{"formula": "In₂AgCa₃", "sg": "P4/mmm", "xc": "vdW-DF3-opt2", "remark": "doubtful", "density of states within about 0.2 eV of the Fermi level [states/eV per atom]": 0.513}
{"formula": "YIrGe", "sg": "Pnma", "case": "(110) surface, 5.4 Å film", "xc": "HSE", "density of states within about 0.2 eV of the Fermi level [states/eV per atom]": 0.330}
{"formula": "(001) Ag₄Au₄Pd surface", "sg": "I4/mmm", "case": "8.0 Å thick film", "xc": "r²SCAN", "remark": "doubtful: the k-mesh, or the interpolation on it, may be too coarse", "density of states within about 0.2 eV of the Fermi level [states/eV per atom]": 0.295}
{"formula": "Ga₂ScLa", "sg": "Fm3̄m", "xc": "DFT-LDA", "density of states within about 0.2 eV of the Fermi level [states/eV per atom]": 0.539, "mean Fermi velocity [10⁵ m/s]": 4.160}
{"formula": "TaPt2Si3", "sg": "Pmc21", "case": "(110) surface, 10.0 Å film", "xc": "HSE", "density of states within about 0.2 eV of the Fermi level [states/eV per atom]": 0.275}
{"formula": "Ta3Mo5", "sg": "I4/mmm", "case": "(100) surface, 6.7 Å film", "xc": "r²SCAN", "density of states within about 0.2 eV of the Fermi level [states/eV per atom]": 1.038}
{"formula": "(100) Mo₂W₄Nb surface", "sg": "Fmm2", "case": "7.9 Å thick film", "xc": "r²SCAN", "density of states within about 0.2 eV of the Fermi level [states/eV per atom]": 0.818}
{"formula": "(101̄0) InPt₂Ba surface", "sg": "P6₃/mmc", "case": "12.0 Å thick film", "xc": "r²SCAN", "density of states within about 0.2 eV of the Fermi level [states/eV per atom]": 0.522}
{"formula": "(001) WUC₂ surface", "sg": "Pnma", "case": "16.5 Å thick film", "xc": "SG4", "density of states within about 0.2 eV of the Fermi level [states/eV per atom]": 1.056}
{"formula": "(010) ordered W₀.₅Mo₀.₅Ge₂ surface", "sg": "Cmmm", "case": "4.1 Å thick film", "xc": "r2SCAN+SOC", "density of states within about 0.2 eV of the Fermi level [states/eV per atom]": 1.060}
{"formula": "(101̄0) In₃Pd₂Hf₃ surface", "sg": "P6̄2m", "case": "6.4 Å thick film", "xc": "GGA-PBEsol", "density of states within about 0.2 eV of the Fermi level [states/eV per atom]": 0.973}
{"formula": "(110) Au₃PdHf₂ surface", "sg": "P4mm", "case": "4.9 Å thick film", "xc": "HSE", "density of states within about 0.2 eV of the Fermi level [states/eV per atom]": 0.541}
{"formula": "(101) Co₂PdGe₂ surface", "sg": "P4/mbm", "case": "8.8 Å thick film", "xc": "HISS", "density of states within about 0.2 eV of the Fermi level [states/eV per atom]": 0.155, "spin polarisation near the Fermi level [%]": 26.46, "largest spin moment on one atom [μB]": 1.876}
{"formula": "(001) TiHf₄N₄ surface", "sg": "I4/m", "case": "4.5 Å thick film", "xc": "WC", "density of states within about 0.2 eV of the Fermi level [states/eV per atom]": 0.395}
{"formula": "(112̄0) InAuZr surface", "sg": "P6₃mc", "case": "11.4 Å thick film", "xc": "DFT-LDA", "density of states within about 0.2 eV of the Fermi level [states/eV per atom]": 0.884}
{"formula": "V3Mn", "sg": "Fm-3m", "case": "(110) surface, 6.1 Å film", "xc": "GGA-PBEsol", "density of states within about 0.2 eV of the Fermi level [states/eV per atom]": 1.328}